DFT results

Li2AgNpCl8 in P-1 by r2SCAN+rVV10 => shortest Li–Cl bond length 2.35 angstrom, shortest Ag–Cl bond length 2.44 angstrom, shortest Np–Cl bond length 2.56 angstrom
monoclinic NaKCsCl3 in #11 by r2SCAN+rVV10 => shortest Na–Cl bond length 2.71 angstrom, shortest K–Cl bond length 3.11 angstrom, shortest Cs–Cl bond length 3.43 angstrom
monoclinic RuGa2Br8 in #12 by r2SCAN+rVV10 => shortest Ga–Br bond length 2.29 angstrom, shortest Ru–Br bond length 2.53 angstrom
trigonal VLiRbCl6 in #149 by r2SCAN+U+rVV10 => shortest V–Cl bond length 2.32 angstrom, shortest Li–Cl bond length 2.50 angstrom, shortest Rb–Cl bond length 3.23 angstrom
trigonal ZnBaSbH in #156 by DFT (r2SCAN) => shortest Zn–H bond length 1.70 angstrom, shortest Ba–H bond length 2.68 angstrom, shortest Zn–Sb bond length 2.70 angstrom
cubic MnRb3H6 in #225 by DFT (r2SCAN) => shortest Mn–H bond length 1.66 angstrom, shortest Rb–H bond length 2.68 angstrom
orthorhombic IrRuV2 in #38 by DFT (r2SCAN) => shortest V–Ir bond length 2.54 angstrom, shortest V–Ru bond length 2.54 angstrom, V–V nearest-neighbor distance 2.54 angstrom
monoclinic C12H2Cl2N8O14 in #14 by r2SCAN+rVV10 => shortest C–Cl bond length 1.69 angstrom
trigonal manganese pyroantimonate by r2SCAN+U => shortest Sb–O bond length 1.94 angstrom, shortest Mn–O bond length 1.96 angstrom
orthorhombic La2FrF7 in #65 by DFT (r2SCAN) => shortest La–F bond length 2.35 angstrom, shortest Fr–F bond length 3.28 angstrom
NaPH in P1 by DFT (r2SCAN) => shortest P–H bond length 1.44 angstrom, shortest Na–H bond length 2.36 angstrom
monoclinic Pd2Ni2TiZr2As4 in #6 by DFT (r2SCAN) => shortest Ni–As bond length 2.32 angstrom, shortest Pd–As bond length 2.44 angstrom, shortest Zr–As bond length 2.61 angstrom, shortest Ti–As bond length 2.63 angstrom
monoclinic Ag3CrP2O8 in #12 by r2SCAN+U => shortest P–O bond length 1.51 angstrom, shortest Cr–O bond length 1.97 angstrom, shortest Ag–O bond length 2.17 angstrom
monoclinic C8H13N2O5P in #7 by r2SCAN+rVV10 => shortest H–O bond length 1.02 angstrom, shortest H–N bond length 1.05 angstrom, shortest C–H bond length 1.09 angstrom, shortest C–O bond length 1.23 angstrom, shortest C–N bond length 1.33 angstrom, shortest P–O bond length 1.51 angstrom
orthorhombic CuLaSr in #51 by DFT (r2SCAN) => Cu–Cu nearest-neighbor distance 2.69 angstrom, shortest La–Cu bond length 3.01 angstrom, shortest Sr–Cu bond length 3.62 angstrom
Rb3K2IrO6 in C2/m by DFT (r2SCAN) => shortest Ir–O bond length 1.92 angstrom, shortest K–O bond length 2.68 angstrom, shortest Rb–O bond length 2.70 angstrom
monoclinic Pr2CaB10O19 in #5 by DFT (r2SCAN) => shortest B–O bond length 1.34 angstrom, shortest Pr–O bond length 2.28 angstrom, shortest Ca–O bond length 2.34 angstrom
Zr3Au4 in I4/mmm by DFT (r2SCAN) => shortest Zr–Au bond length 2.89 angstrom
cubic RuLa3Sr in #221 by DFT (r2SCAN) => shortest La–Ru bond length 2.86 angstrom, shortest Sr–La bond length 4.04 angstrom
trigonal Ti4CAs2N in #164 by DFT (r2SCAN) => shortest Ti–N bond length 2.14 angstrom, shortest Ti–C bond length 2.17 angstrom, shortest Ti–As bond length 2.59 angstrom
monoclinic Ga2Cu3Mg2 in #12 by DFT (r2SCAN) => Cu–Cu nearest-neighbor distance 2.48 angstrom, shortest Cu–Ga bond length 2.48 angstrom, shortest Mg–Ga bond length 2.72 angstrom
rhombohedral Al3Ag3Mg in #148 by DFT (r2SCAN) => shortest Ag–Al bond length 2.56 angstrom, shortest Mg–Ag bond length 2.73 angstrom
monoclinic Os2Yb3O10 in #12 by DFT (r2SCAN) => shortest Os–O bond length 1.88 angstrom, shortest Yb–O bond length 2.26 angstrom
brannerite-type MgV2O6 in C2/m by r2SCAN+rVV10 => shortest V–O bond length 1.62 angstrom, shortest Mg–O bond length 2.03 angstrom